Simulation summary

| compound | symmetry | case | functional | remark | specific surface energy [J m-2] |
|---|---|---|---|---|---|
| InGa4P4As | Cm | (010) surface, 5.9 Å film | r2SCAN | - | 0.85 |
| Mo3Ge2Si4 | I4/mmm | (101) surface, 9.6 Å film | r2SCAN | - | 2.40 |
| NiAs-type NbS | P63/mmc | (10-10) surface, 11.3 Å film | HSE12s | doubtful: it includes the strain energy of another functional's geometry | 0.84 |
| UPdSn(10-10) surface | P63/mmc | 12.8 Å thick layer | PET-OMat-S (machine-learned potential) | - | 1.04 |
| Ti2VIr3 | P4/mmm | (110) surface, 8.0 Å film | r2SCAN | - | 2.60 |
| Sc2Rh4ZnSn(10-10) surface | R-3m | 3.8 Å thick layer | r2SCAN | - | 1.88 |
| La5RuTe4 | I4/m | (001) surface, 12.8 Å film | vdW-DF3-opt2 | doubtful: it includes the strain energy of another functional's geometry | 0.57 |
| ZrPd5In4(110) surface | P4/mmm | 7.1 Å thick layer | PBEsol | - | 1.02 |
| GaBNP(11-20) surface | P3m1 | 4.8 Å thick layer | MS0 | doubtful: it includes the strain energy of another functional's geometry | 1.17 |
| Sc3Zn4Al2(110) surface | C2/m | 7.7 Å thick layer | r2SCAN | - | 1.62 |
| Lu2TlF7(100) surface | Cmmm | 13.7 Å thick layer | r2SCAN+SOC | doubtful: it includes the strain energy of another functional's geometry | 0.51 |
| MgZr2Rh(110) surface | P4mm | 9.1 Å thick layer | WC | doubtful: it includes the strain energy of another functional's geometry | 1.78 |
| K2MgGeSe4(001) surface | I-42m | 10.0 Å thick layer | WC | doubtful: it includes the strain energy of another functional's geometry | 0.77 |
| Mg5Rh6Bi(010) surface | Cmmm | 19.8 Å thick layer | r2SCAN | - | 1.79 |
| CaY8(110) surface | I4/mmm | 15.0 Å thick layer | r2SCAN | - | 1.08 |
| GaAl4As5(100) surface | I-4m2 | 4.0 Å thick layer | vdW-DF3-opt2 | doubtful: it includes the strain energy of another functional's geometry | 0.72 |